| compound | space group | system | method | remark | result |
|---|---|---|---|---|---|
| La4CuMn3P3O4Te | P4/nmm | - | hybrid DFT (HSE06) | - | theoretical least direct gap 1.04 eV |
| AuTiO3 | Cmmm | - | hybrid DFT (HSE06) | - | density 8.31 g/cm³ |
| silver platinum gold oxide AgPtAuO2 | P2/m | - | DFT (r2SCAN) | the magnetic order is undecided | size of the spin polarisation at Fermi level 17 % |
| SrAlSbO4 | P21/c | - | DFT (r2SCAN) | - | formation energy -2.60 eV per atom |
| zirconium oxide Zr3O | P6222 | (10-12) facet | DFT-PBEsol | - | work function 3.36 eV |
| α-MoSi2 | I4/mmm | (101) surface | DFT-PBEsol | - | surface energy 2.51 J/m² |
| rubidium ruthenium oxide RbRuO2 | Cmcm | - | DFT (r2SCAN) | - | formation energy -1.21 eV per atom |
| ZnGeSb2 | Pmma | - | r2SCAN+rVV10 | - | density 5.65 g/cm³; energy above competing phases 38 meV/atom; cohesive energy 2.84 eV/atom; states at Fermi level 0.09 per eV per atom |
| Mg-Ta-Mn compound MgTa2Mn | P4/nmm | - | DFT (r2SCAN) | the magnetic order is undecided | largest atomic moment 3.31 μB; magnetisation 0.00 T; size of the spin polarisation at Fermi level 0.00 %; lead of parallel spins over the best other order -1 meV per magnetic atom |
| NiMo2O6 | Pbcn | - | r2SCAN+U | - | shear modulus 81 GPa; Young's modulus 213 GPa |
| barium nickel titanium oxide BaNi2TiO6 | P1 | - | r2SCAN+U | - | volume 11.7 Å³ per atom |
| cobalt gallium oxide CoGa2O5 | Pnnm | - | r2SCAN+U | - | formation energy -1.54 eV per atom |
| IrO(OH) | Pnma | - | r2SCAN+rVV10 | - | volume 8.7 Å³ per atom |
| Nb8C | P-3m1 | - | DFT (r2SCAN) | - | net magnetic moment 0.00 μB per atom |
| titanium manganese germanide TiMnGe | P-62m | double counting: fixed, bands: pbesol, kelvin: 600 | PBEsol+DMFT at 600 K with a fixed double counting, paramagnetic | - | paramagnet's gap by DMFT 0.0 eV; paramagnet's largest lasting local moment along one axis by DMFT 2.12 μB; largest instantaneous local moment along one axis by DMFT 2.78 μB |
| Ti4CO2 | P-3m1 | - | r2SCAN+rVV10 | - | formation energy -2.01 eV per atom |
| zirconium boride ZrB8 | Cm | - | DFT (r2SCAN) | - | density 3.95 g/cm³; energy above competing phases 96 meV/atom; cohesive energy 6.39 eV/atom; states at Fermi level 0.10 per eV per atom |
| cobalt nickel carbide Co3Ni3C | P-3m1 | - | DFT-PBEsol | - | volume 9.9 Å³ per atom |
| copper tungsten oxide Cu3WO5 | P21/m | - | r2SCAN+U | - | largest atomic moment 0.56 μB; magnetisation 0.00 T; lead of parallel spins over the best other order -28 meV per magnetic atom |
| barium tantalum rhenium oxide Ba3Ta4ReO15 | P4/mbm | - | hybrid DFT (HSE06) | the magnetic order is undecided | net magnetic moment 0.00 μB per atom |
| lanthanum thorium oxide La2Th4O11 | Cm | - | DFT (r2SCAN) | - | density 8.44 g/cm³; energy above competing phases 27 meV/atom; cohesive energy 7.71 eV/atom |
| scandium nickel silicide ScNi4Si3 | Pmmn | compare: mixture | BEEF-vdW | - | formation energy in BEEF-vdW -0.672 eV per atom; spread of the formation energy over BEEF-vdW's ensemble 0.119 eV per atom; spread of the energy above the mixture of its competing phases 19 meV per atom; share of the ensemble in which it lies below the mixture of its competing phases 45 % |
| GaSnNO4 | Pc | - | r2SCAN+rVV10 | - | theoretical band gap 2.04 eV |
| Mn2SiO6 | P42/mnm | - | hybrid DFT (HSE06) | - | Young's modulus in HSE06 418 GPa; shear modulus 167.2 GPa; bulk modulus in HSE06 278 GPa |